delta-MoN (space group #186), La substitutional on Mo (La_Mo) (site 1 of 2), 1 in 16 / r2SCAN+SOC / DOS near EF (about ±0.4 eV) 0.412 states/eV per atom
monoclinic K3BP2 (space group #15), neutral vacant P site (Va_P), 24-atom cell / SOGGA / total magnetization of the cell 0.999 Bohr magnetons / highest spin magnetic moment among all atomic sites 0.116 Bohr magnetons
hexagonal HfK2H6(10-10) surface (space group #189), 5.4 Å film / DFT-r2SCAN / ionization potential 3.85 eV
tetragonal AlTaY (space group #129), neutral Ta-on-Al antisite defect (Ta_Al), 24-atom cell / rev-vdW-DF2 / DOS near EF (about ±0.4 eV) 0.951 states/eV per atom
tetragonal Ir2MgO6(001) surface (space group #136), 18.5 Å film / DFT-r2SCAN / E_surf 2.41 J/m2
Sr2Ca4SeTe5 (space group C2/m) / PET-MAD-S 1.6+D3(BJ) (machine-learned potential) / VRH shear modulus G 25.82 GPa / Young's modulus E in the Hill approximation 63.98 GPa / max. Γ phonon freq. (computed cell) 214.6 cm⁻¹ / E_mix (ref. Sr6SeTe5 and Ca6SeTe5, both C2/m) 8.149 meV/atom / Voigt-Reuss-Hill Poisson ratio ν_VRH 0.239 / isotropic aggregate VP 4.088 km/s
monoclinic FeRu2HfC (space group #10), Nb substitutional on Hf (Nb_Hf), 1 in 6 / DFT (LDA) / DOS near EF (about ±0.4 eV) 0.525 states/eV per atom
SrYAuSe3 (space group P21/m), (010) surface, 8.2 Å film / GAM (remark: doubtful: it includes the strain energy of another functional's geometry) / E_surf 0.28 J/m2
Zr5Fe4Rh (space group P4/mmm), (110) surface, 8.9 Å film / DFT-PBEsol / calculated band gap Eg 0.00 eV
cubic GaNiRuMg (space group #216) / HISS / calculated band gap Eg 0.00 eV
RuPt8 (space group I4/mmm) / r2SCAN+SOC / DOS near EF (about ±0.2 eV) 1.563 states/eV per atom
Cd2SnO4 (space group Pbam), Cu substituting for Sn, 1 in 4 / r2SCAN+rVV10 / calculated maximum gap around the Fermi energy 0.369 eV / calculated occupied-unoccupied gap 0.369 eV
tetragonal MnKF3 (space group #140), Cr substitutional on Mn (Cr_Mn), 1 in 8 / HSEsol / calculated occupied-unoccupied gap 3.280 eV / total magnetization of the cell 1 Bohr magnetons / highest spin magnetic moment among all atomic sites 4.416 Bohr magnetons
WC-type RuB, vanadium substitutional on Ru, 1 in 18 / DFT-PBEsol / energy of substitution 0.66 eV
Sn4TiS5Se5, neutral vacant Se site (Va_Se) (site 4 of 5) in a sheet, 30-atom cell / r2SCAN+D3(BJ)-ATM / electron affinity (EA) 5.54 eV
orthorhombic Zn5Pt5La2 (space group #47), neutral vacant Pt site (Va_Pt) (next to 4 Pt and 4 Zn), 24-atom cell / HISS / DOS near EF (about ±0.4 eV) 0.348 states/eV per atom
tetragonal ThP2S6 (space group #84) / DFT-r2SCAN / a 7.017 angstrom / unit cell dimension c 9.936 angstrom / density ρ 3.302 g cm⁻³ / average nearest-neighbour interatomic distance 2.110 angstrom / minimum interatomic distance 2.010 angstrom
rock salt InP (space group #225), W substitutional on In (W_In), 25% W / DFT-r2SCAN / a 5.418 angstrom / average distance from the dopant site to its 6 nearest neighbors 2.712 angstrom / relative change in mean atomic volume -4.039 %
ZnAl2SnN4 (space group Pm) / PET-OMat-S (machine-learned potential) / average volume per atom 12.2 Å³ per atom
orthorhombic Na2CsAs (space group #59), Li substitutional on Na (Li_Na), 1 in 16 / BLYP (remark: doubtful: it includes the strain energy of another functional's geometry) / energy of substitution -0.16 eV
orthorhombic K2RbI3(010) surface (space group #71), 10.7 Å film / DFT-HSE06 / calculated band gap Eg 4.87 eV
monoclinic Ti2ScKO6(001) surface (space group #15), 8.8 Å film / DFT-HSE06 / electron affinity (EA) 1.88 eV
cubic Cu4RhTa (space group #216) / BLYP / DOS near EF (about ±0.4 eV) 0.438 states/eV per atom
rhombohedral Cd2Mg2KAs3 (space group #166), neutral vacant As site (Va_As) (4-fold site), 32-atom cell / DFT (LDA) (remark: doubtful) / total magnetization of the cell 0.455 Bohr magnetons / highest spin magnetic moment among all atomic sites 0.079 Bohr magnetons